Formula	Space group	Case	Method	Result
KLuSe₂	#164	(101̄0)-plane biaxial strain: +1%	PBEsol	strain energy Es 1.422 meV/atom; ⟨σ∥⟩ (tension positive) 0.819 GPa
BiSbAlS₄Br	#8	(001)-plane biaxial strain: -0.8%	MACE-MPA-0+D3(BJ) (machine-learned potential)	lowest Γ-point phonon frequency excluding acoustic modes (imaginary reported as negative) 49.17 cm⁻¹